{"compound": "a bilayer of PtSSe (S-Pt-Se from the bottom) on HfS2 in AbC CaB stacking", "system": "sites lettered from the bottom, anions in capitals, strained to a common lattice", "method": "r2SCAN+rVV10", "remark": "not checked against measurements", "energy difference ΔE from the AbC AbC configuration [meV per unit cell]": 88.39, "interlayer spacing d (between the facing atomic planes) [Å]": 3.629, "potential step (top vacuum minus bottom vacuum) [mV]": 784.5}
{"compound": "Si-C bond oxidation of Si(OH)2F-CH2SiH3 (cluster model for SiC or SiCO) by aqueous HO2⁻", "system": "3 more waters included explicitly, 1 mol dm⁻³ etchant, oxidation proceeds stepwise", "method": "r2SCAN-D4/SMD//B3LYP-D4", "remark": "this method missed its lab check; the change with temperature is unreliable", "log10 k (Eyring, per bond, k in s⁻¹, 80 °C, 1 M etchant)": 2.5}
{"compound": "IrAl", "space_group": "Pm-3m, no. 221", "system": "Br interstitial defect, most favorable position, Br surrounded by 2 Al and 4 Ir atoms", "method": "DFT (r2SCAN)", "remark": "the real crystal is probably full of vacancies, unlike this ideal one", "ħω_min of the three Br normal modes (frozen host) [meV]": 28, "intermediate ħω of the three localized Br modes in a rigid host lattice [meV]": 32, "vibrational quantum hν of Br in a rigid host (stiffest of three modes) [meV]": 42}
{"compound": "layered hexagonal Al0.75Sc0.25N with Zr donors on 6.25% of the cation sublattice and compensating metal-site vacancies on 2.08% of it, flat layers imposed", "system": "in-plane lattice fixed to that of wurtzite (0001) at 0% biaxial strain, one Al32Sc12Zr3N48 special quasirandom structure", "method": "DFT-PBEsol", "remark": "not checked against measurements", "ΔE relative to the wurtzite film [meV per formula unit]": 158.6}
{"compound": "amorphous In-Ga oxide (In:Ga = 1:1)", "system": "Ga atom (bonded to 4 O at 1.84 to 1.92 Å), defect-free, quenched sample 7", "method": "r2SCAN with semicore states", "remark": "such values missed their lab check; a learned potential made the glass", "quadrupole interaction constant C_Q of the ⁷¹Ga nucleus [MHz]": -21.5}
{"compound": "HF* → F* + H* on the Si-terminated ZrSi2(021) surface (c < a < b setting)", "method": "rev-vdW-DF2", "remark": "not checked against measurements", "Δ_rE for separately adsorbed species [eV]": -1.60}
{"compound": "polar orthorhombic HfO2 (space group Pca2_1) with 3.12% of the cations replaced by Y and 3.12% by V", "system": "zero stress, one Hf30YVO64 SQS supercell, coherent switching path through the t-phase", "method": "DFT-PBEsol", "remark": "not checked against measurements; the tetragonal structure is distorted", "polarization switching barrier [meV per formula unit]": 53.0, "end-point energy difference of the switching path (final minus initial) at fixed dopant arrangement [meV per formula unit]": -4.1, "½ΔP on switching, c-axis component [μC cm⁻²]": 50.2}
{"compound": "bulk GaAs (F-43m) in which Sn substitutes for 6.25% of the As (N_Sn = 1.4×10²¹ cm⁻³)", "system": "neutral dopants on a regular lattice, r2SCAN cell of the dopant-free crystal", "method": "DFT (r2SCAN)", "remark": "not checked against measurements", "SOC correction to E_V − E_F in a rigid-band model of the pristine host at equal hole density [eV]": 0.102}
{"compound": "Ga-Zn-O in the amorphous phase (Ga:Zn at. ratio 1:1)", "system": "O atom (bonded to 2 Ga and 1 Zn; 3.29 Å from the defect) at an O vacancy with one H 2.4 Å away (charge -1; as H on metal; the missing O was bonded to 1 Ga and 2 Zn; the metals nearest to the vacant site are Ga at 1.4 Å, Zn at 1.6 Å, Zn at 1.7 Å, Ga at 3.3 Å and Ga at 3.4 Å)", "method": "HSE06 on r2SCAN geometries", "remark": "such values missed their lab check; a learned potential made the glass; metals trap two of the electrons", "¹⁷O C_Q [MHz]": 4.01}
{"compound": "Ge-Ge bond oxidation of GeH(GeH3)(OH)-GeH3 (germanium cluster model) by H2O2 with F⁻ in aqueous solution", "system": "3 more explicit waters, c(etchant) = 1 mol/L, etchant preassembled, oxidation in one step", "method": "ωB97M-V/C-PCM//B3LYP-D4", "remark": "this method missed its lab check; the change with temperature is unreliable; ωB97M-V's barriers for Ge and SiGe are far above those from measured etch rates", "log10 of the Eyring rate constant per bond (s⁻¹) at 80 °C and 1 M preassociated etchant": -9.6}
{"compound": "gas-phase formation of Al(CH3O)3 and HF from Al(CH3O)2F and CH3OH by protonolysis", "method": "collision-limit rate theory on ωB97M-V//ωB97X-D3(BJ)", "remark": "this method missed its lab check on rates; no saddle was found, and the real rate may be far lower", "upper-bound log₁₀[k_∞(100 °C)/(cm³ molec⁻¹ s⁻¹)]": -17.4, "upper-bound log₁₀[k_∞(200 °C)/(cm³ molec⁻¹ s⁻¹)]": -16.0, "upper-bound log₁₀[k_∞(300 °C)/(cm³ molec⁻¹ s⁻¹)]": -15.1, "upper-bound log₁₀[k_∞(400 °C)/(cm³ molec⁻¹ s⁻¹)]": -14.4}
{"compound": "a-InGaZnO4 with OH coverage of 6.9 nm⁻²", "system": "surface O atom (bonded to Ga, and to Zr of the adsorbate; 0.5 Å below the adsorbate-free surface's top heavy atom) beside the adsorbed product of the step O-Zr(NMe2)3* + H2O → O-Zr(NMe2)2(OH)* + HNMe2 (earlier: Zr(NMe2)4 binds at O-H and loses NMe2 as HNMe2), adsorbate coverage of 0.86 per nm²", "method": "r2SCAN on r2SCAN+rVV10 geometries", "remark": "one small patch, and a learned potential made the glass; the surface is metastable, as it has a lower form; the product may have lower forms", "Bader effective charge of oxygen in the ground state [e]": -1.25, "Q_Bader of O (final state, incl. core-hole charge) [e]": -0.76}
{"compound": "TiN", "space_group": "Fm-3m, no. 225", "system": "vacancy-mediated migration of Sb, substitutional on the Ti site, paired with a Ti vacancy, chemical potentials limited by the elemental phases or spontaneous vacancy formation, competing compounds neglected", "method": "PBEsol on r2SCAN geometries", "remark": "the same calculation in r2SCAN missed its lab check; diffusion in real samples may be far faster", "activation energy of diffusion with equilibrium vacancies, Ti-rich [eV]": 6.01, "activation energy of diffusion with equilibrium vacancies, N-rich [eV]": 3.47}
{"compound": "Si0.5Ge0.5(100)-(2×1):H (one H per dimer atom)", "system": "etch step (*Ge)(*Si)(*SiH)GeF + HF(g) + H2O(g) → (*Ge)(*SiH)GeF2 + *SiH + H2O(g) (HF breaking the Ge-Si back bond, with H2O as the proton's relay), reacting Ge with initial Ge–F 1.77 Å, Ge–Si 2.40 and 2.47 Å and Ge–Ge 2.44 Å, 2.40 Å bond cleaved, 1.22 nm² supercell", "method": "rev-vdW-DF2//r2SCAN+rVV10", "remark": "r2SCAN+rVV10 missed its lab check on barriers; one random arrangement of the alloy", "forward barrier from the adsorbed state [eV]": 1.70, "E(TS) − E(separated reactants) [eV]": 0.68, "E_a,rev (from adsorbed products) [eV]": 1.20}
{"compound": "borosilicate glass with four B to 15 Si (modelled as Si30B8O72)", "system": "reaction Si-O + HCl → Si-Cl + H-O of one molecule with one Si-O bond, lowest found in a search over such bonds", "method": "r2SCAN+rVV10", "remark": "this method missed its lab check on reaction energies; the glass is a bond-switching model", "product-state energy with the free molecule plus empty glass as the zero of energy (negative = more stable) [eV]": -0.38}
{"compound": "a free-standing (111) film of 6 cation layers cut from polar orthorhombic (Pca21) ZrO2", "system": "polar axis c, with 1 × (OH⁻ added on the positive face and H⁺ added on the negative face), doped with 2 Gd for Zr and 1 O vacancy per 46 Å² cell, dopants in the outermost cation layer at the polarization's negative face", "method": "one-shot HSE06 on r2SCAN+rVV10 orbitals and geometries", "remark": "not checked against measurements; includes a lasting rearrangement of the host", "dissolution energy of bixbyite Gd2O3 with displaced host cations forming monoclinic ZrO2 [eV per Gd]": -0.494}
{"compound": "ZnO", "system": "complex formed by a Li interstitial defect and a Cu-for-Zn substitution, q = 0", "method": "DFT (r2SCAN)", "O Bader charge (one atom, 1.8 Å from the defect center) [e]": -1.25, "⟨q_Bader⟩ over 2 O atoms at 2.1 Å from the defect centre [e]": -1.31, "O Bader charge (one atom, 2.6 Å from the defect center) [e]": -1.22, "O Bader charge (one atom, 3.0 Å from the defect center) [e]": -1.32, "⟨q_Bader⟩ over 3 Zn atoms at 3.1 Å from the defect centre [e]": 1.26, "⟨q_Bader⟩ over 2 Zn atoms at 3.3 Å from the defect centre [e]": 1.25}
{"compound": "step Al(MeNC(Me)NMe)* → Al* + MeNC(Me)NMe* on the (110) facet of RuAl with mixed Al–Ru termination", "system": "Me-amd: N,N'-dimethylacetamidinate", "method": "harmonic transition-state theory on RPBE//rev-vdW-DF2", "remark": "DFT didn't follow the whole path", "log10(k_f/s⁻¹) at 200 °C": -9.2, "log10(k_f/s⁻¹) at 300 °C": -5.8, "log10(k_f/s⁻¹) at 400 °C": -3.5, "log10 of the site-normalized backward rate constant in s⁻¹ at unit coverages, 300 °C": 4.5}
{"compound": "a-HfO2/a-Al2O3 stack", "system": "O atom (bonded to 4 Hf at 2.11 to 2.83 Å; 4.6 Å from the defect's centre; 5.9 Å into the amorphous HfO2 from the interface) at an O vacancy (charge +2; 5.1 Å into the amorphous HfO2 from the interface) in a stack", "method": "PBEsol ΔSCF on HSE06 geometries", "remark": "atoms' shifts narrowly missed their lab check; one small model of the interface; includes a wider rearrangement of the stack", "O 1s core-level shift relative to the same atom in the defect-free structure [eV]": 0.32, "O 1s chemical shift due to initial-state effects, relative to the same atom in the defect-free system [eV]": 0.44, "final-state (screening) contribution to the O 1s binding energy shift relative to the same atom in the defect-free structure [eV]": -0.12}
{"compound": "In-Ga-O in the amorphous phase (In:Ga at. ratio 1:2)", "system": "Ga atom (bonded to 5 O at 1.84 to 2.07 Å), defect-free, melt-quenched sample 4", "method": "r2SCAN with semicore states", "remark": "such values missed their lab check; a learned potential made the glass", "quadrupole interaction constant C_Q of the ⁷¹Ga nucleus [MHz]": -21.1}
{"compound": "diamond(111):H, one H on each outermost C", "system": "etch step (*C)3CH + I(g) → (*C)3C• + HI(g) (I• taking H), 0.88 nm^2 surface supercell", "method": "HSE06-D3(BJ)//r2SCAN+rVV10 with a CCSD(T) cluster correction", "remark": "not checked against measurements; without the halogen atom's spin-orbit coupling", "energy of reaction between the separated reactants and the separated products [eV]": 1.23}
{"compound": "conversion of HfI4* and H* to HfI3* and HI* on the Si-terminated (210) facet of HfSi (unit cell with b < c < a)", "method": "RPBE//rev-vdW-DF2", "E_act vs. separately adsorbed reactants [eV]": 1.88}
{"compound": "Mo diffusion along the coincidence interface of Ru(0001) with β-Si3N4(0001)", "system": "surface cell ratio 25:3, misorientation 30°, ε1 = 2.6% and ε2 = 2.6% in Si3N4", "method": "DFT (r2SCAN)", "remark": "this method missed its lab check; an idealized interface", "energy of substitutional Mo relative to the lowest-energy Mo configuration there [eV]": 0.00, "energy difference between the substitutional Mo–vacancy pair on Ru sites and the most stable state of Mo there [eV]": 1.11, "Mo interstitial(cy) energy relative to the Mo ground-state configuration there [eV]": 1.70}
{"compound": "amorphous oxide with a metal composition of In:Ga:Zn = 2:3:1", "system": "O atom (bonded to 2 In and 1 Zn; 2.64 Å from the defect) at interstitial H (charge -1; as H on metal; nearest metals In at 1.8 Å, In at 2.1 Å, Ga at 2.7 Å, Ga at 2.8 Å and In at 3.2 Å)", "method": "DFT (r2SCAN)", "remark": "such values missed their lab check; a learned potential made the glass; the structure isn't a minimum in HSE06; usually not the lowest form at this charge; includes a lasting rearrangement of the glass", "¹⁷O C_Q [MHz]": 4.63, "electric-field-gradient (EFG) asymmetry η": 0.55}